According to r2SCAN, TiV2Ru5Ge2 (R3m) has a heat of formation of -0.51 eV per atom.
At the r2SCAN+rVV10 level, MgLi2S2 (P-3m1) shows a heat of formation of -1.57 eV per atom.
According to r2SCAN, Nb5Ti5Ge6 (Amm2) has a heat of formation of -0.63 eV per atom.
At the PBE level, IrBe (Pm-3m) shows a heat of formation of -0.55 eV per atom.
At the r2SCAN+rVV10 level, Pt3CaSrBa (Cmcm) shows a heat of formation of -0.85 eV per atom.
At the r2SCAN level, Cu2NiZrAs2 (P-3m1) shows a heat of formation of -0.35 eV per atom.
According to r2SCAN, CrIn2SiO8 (Amm2) has a heat of formation of -2.06 eV per atom.
According to r2SCAN+rVV10, BiPtCa (F-43m) has a heat of formation of -0.81 eV per atom.
At the r2SCAN level, IrOsThSi2 (P4/nmm) shows a heat of formation of -0.98 eV per atom.
According to r2SCAN+rVV10, HfSiS4 (C2/m) has a heat of formation of -1.22 eV per atom.
According to rev-vdW-DF2, Cd2SrBr6 (R-3) has a heat of formation of -1.28 eV per atom.
According to r2SCAN+rVV10, MgInIO6 (P42nm) has a heat of formation of -1.46 eV per atom.
According to r2SCAN+rVV10, TaO(AsO4) (P4/n) has a heat of formation of -2.25 eV per atom.
At the r2SCAN level, PdLaGe (Pmmn) shows a heat of formation of -1.01 eV per atom.
At the r2SCAN+U level, NiBaKF7 (Cc) (NM calculation) shows a heat of formation of -2.71 eV per atom.
At the r2SCAN level, Ca2YO6P (Cmc21) shows a heat of formation of -3.29 eV per atom.